First-principles data

With HSE06 ΔSCF, we obtain for an N atom (bonded to 2 Si at 1.68 to 1.72 Å and 1 Al at 1.86 Å; bonded to the added Al; 2.9 Å into the amorphous Si3N4 from the interface) at a Si dangling bond (backed by three N) with Al in place of the Si (charge -1; spin moment 1 μB; 2.1 Å into the amorphous Si3N4 from the interface) in a stack of SiO2 on Si3N4 (remark: atoms' shifts narrowly missed their lab check; one small model of the interface; the mean of any spin-split line) a core-level N 1s binding-energy shift (relative to the same atom without the defect) of -1.66 eV. With r²SCAN ΔSCF on r²SCAN+rVV10 geometries, we obtain for an N atom (in H3N2; bonded to H and N, and to Ga of the surface) of the adsorbed product of the step N2H4 → NHNH2* + H* (N2H4 dissociates at a bond to H) on bare GaAs(110) (coverage 0.74 per nm²) (remark: not checked against measurements; the product may have lower forms) a core-level N 1s binding-energy shift (relative to N bonded to 2 H and N in gaseous N2H4) of -2.67 eV, an initial-state part of the N 1s shift (relative to N bonded to 2 H and N in gaseous N2H4) of 0.62 eV and a final-state (screening) part of the N 1s shift (relative to N bonded to 2 H and N in gaseous N2H4) of -3.29 eV. With r²SCAN ΔSCF on r²SCAN+rVV10 geometries, we obtain for an N atom (bonded to H, C and N) of intact adsorbed 1,2,4-triazole on a-SiO2 with F coverage of 4.1 nm⁻² (areal coverage of 0.69 per square nanometer) (remark: not checked against measurements; one small patch, and a learned potential made the glass; the surface is metastable, as it has a lower form) a core-level N 1s binding-energy shift (relative to N bonded to H, C and N in gaseous triazole) of 0.87 eV, an initial-state part of the N 1s shift (relative to N bonded to H, C and N in gaseous triazole) of 1.64 eV and a final-state (screening) part of the N 1s shift (relative to N bonded to H, C and N in gaseous triazole) of -0.77 eV. With PBEsol ΔSCF on r²SCAN+rVV10 geometries, we obtain for an N atom (bonded to 2 C and Zr) of intact adsorbed ZrCp(NMe2)3 on bare monoclinic HfO2(-111) (coverage 0.76 per nm²) (remark: not checked against measurements) a core-level N 1s binding-energy shift (relative to N bonded to 2 C and Zr in gaseous ZrCp(NMe2)3, a mean over 3 such atoms) of -0.29 eV.